DFT results

When Mo1 Si4 Ti1 (F222) is calculated with PBE, the density of states within about 0.4 eV of the Fermi level is 0.374 states/eV per atom. We ran LDA on Br1 Cd2 Cl3 Hg2 P4 Zn4 (Fmm2) and found that its mean electron effective mass is 0.17 m_e. We ran PBE on the Ba2 Mn1 O3 (001) surface (C2/c) (thickness t = 19.0 Å) (remark: not the ground state) and found that its ionization energy is 2.2 eV. When the ordered Na2S0.5Se0.5 (101) surface (P4/mmm) (thickness t = 7.7 Å) is calculated with PBEsol, the ionization energy is 4.0 eV. We ran LDA on a Si_Al center (next to 4 Ag and 8 Al) in Ag1 Al3 (P4/mmm) (doped with 8.33% silicon and biaxially strained by -1% in the (001) plane) and found that its density of states within about 0.4 eV of the Fermi level is 0.356 states/eV per atom. We ran PW91 on a H_i^0 center in Al1 Ga1 N6 Sr6 (P-6) (supercell size: 28 atoms, reference: pure elements) (remark: doubtful: it includes the strain energy of another functional's geometry) and found that its formation energy is 0.0 eV. We ran rev-vdW-DF2 on a 2D sheet of r-boron nitride (R3m) (1L) and found that its ionization energy is 6.0 eV. We ran PBE on a V_Sr^0 center in Ir1 O3 Sr1 (Cmcm) (30-atom simulation cell) and found that its mean outward shift of the defect site's first shell of neighbours is 0.070 Å and its largest shift of a host atom is 0.211 Å.